First-principles data

Within DFT (r2SCAN), O vacancy with added N near the amorphous HfO2/amorphous In2O3 interface (at a depth of 0.0 Å in amorphous HfO2 from interface 1) (remark: one site in one model; the defect moves or rebonds away from this site; includes a wider rearrangement of the stack; its depth differs with its charge; the same calculation in HSE06 missed its lab check) is found to have an ε(+5/+4) − E_VBM, a-In2O3 of 0.49 eV.